r2SCAN+rVV10 predicts that AlCl3 adsorbed on a full inhibitor layer of aniline (bound by aniline → C6H6N* + ½ H2; 2.0 per nm²) on bare W(110) surface (1.48 nm² periodic slab model) has a shortest distance from the molecule's Cl to the surface's W of 2.72 Å, a shortest distance from the molecule's Al to the surface's W of 2.62 Å, a height of the precursor's Al above the undisturbed layer's top heavy atom of -0.1 Å and a net Bader charge of the adsorbed molecule of -0.40 e.